{"compound": "C5H4N6O4", "space_group": "Pca21", "method": "r2SCAN+rVV10", "minimum hydrogen–nitrogen bond distance d_min [Å]": 1.05, "minimum carbon–hydrogen bond distance d_min [Å]": 1.09, "minimum oxygen–nitrogen bond distance d_min [Å]": 1.22, "minimum carbon–nitrogen bond distance d_min [Å]": 1.30, "minimum carbon–oxygen bond distance d_min [Å]": 1.34}
{"compound": "Ca2MgGa4Al3", "space_group": "P-4m2", "method": "r2SCAN meta-GGA", "average interband ε₂ between 800 and 2500 nm": 21}
{"compound": "K2CaMgBr6", "space_group": "P21/c", "method": "r2SCAN+rVV10", "V_zz(K) [×10²¹ V/m²]": -0.68, "quadrupole asymmetry parameter for potassium": 0.04, "K quadrupolar coupling constant C_Q (absolute value) [MHz]": 0.996, "highest-frequency K NQR line [MHz]": 0.498, "V_zz(Ca) [×10²¹ V/m²]": 0.31, "quadrupole asymmetry parameter for calcium": 0.17}
{"compound": "HfTiMn", "space_group": "Amm2", "method": "r2SCAN meta-GGA", "size of the spin moment per hafnium atom with spin-orbit interaction included [μB]": 0.35, "size of the spin moment per titanium atom with spin-orbit interaction included [μB]": 0.71, "net μ_spin (SOC) [μB per formula unit]": 0.21}
{"compound": "Sc7Pd2Te2", "space_group": "Imm2", "method": "r2SCAN meta-GGA", "minimum scandium–palladium bond distance d_min [Å]": 2.67, "minimum scandium–tellurium bond distance d_min [Å]": 2.94}
{"compound": "Gd(SH)3", "space_group": "P63/m", "method": "r2SCAN shifted to the HSE06 gap", "E_onset (direct absorption, α = 1/μm) [eV]": 3.34, "computed optical absorption onset relative to E_g [eV]": 0.34, "E_onset (direct absorption, α = 10/μm) [eV]": 4.42, "α_direct at λ = 589 nm [per μm]": 0.00, "ideal solar conversion efficiency of a 0.5 micron thick PV cell without phonon-assisted absorption [%]": 2.1}
{"compound": "Ti3Rh2Zn", "space_group": "P-3m1", "method": "r2SCAN meta-GGA", "Fermi-level density of states [per eV per atom]": 0.79}
{"compound": "Li3Cr2VO6", "space_group": "C2/m", "method": "r2SCAN+U", "mean atoms-in-molecules (AIM) charge on Li [e]": 0.90, "mean atoms-in-molecules (AIM) charge on Cr [e]": 1.81, "mean atoms-in-molecules (AIM) charge on V [e]": 1.90, "mean atoms-in-molecules (AIM) charge on O [e]": -1.37}
{"compound": "NpPuI6", "space_group": "C2/c", "method": "r2SCAN+rVV10", "minimum plutonium–iodine bond distance d_min [Å]": 3.09, "minimum neptunium–iodine bond distance d_min [Å]": 3.11}
{"compound": "CaIr2AlSi", "space_group": "P4/nmm", "method": "r2SCAN meta-GGA", "real relative permittivity (n² − k²) at 633 nm": 0.93, "imaginary part of the relative permittivity at 633 nm": 19}
{"compound": "Na2Y2PaS6", "space_group": "C2/m", "method": "r2SCAN+rVV10", "conduction-band density-of-states effective mass [mₑ]": 1.3, "effective DOS N_c (T = 300 K) [per cm³]": 3.6e+19, "E(next same-spin CB) − E(lowest CB) [eV]": 0.12, "energy of the opposite-spin conduction band minimum above the CBM [eV]": 0.11, "hole mass [mₑ]": 36, "m*_DOS,h [mₑ]": 11}
{"compound": "LiEu3O4", "space_group": "Pnma", "method": "r2SCAN meta-GGA", "Pugh's ductility index (B/G)": 1.74, "longitudinal elastic wave velocity (v_l) [km s⁻¹]": 4.78, "transverse wave speed c_T [km s⁻¹]": 2.72, "average acoustic velocity [km s⁻¹]": 3.03, "Debye temp. [K]": 372, "κ_L,min [W/(m K)]": 0.97}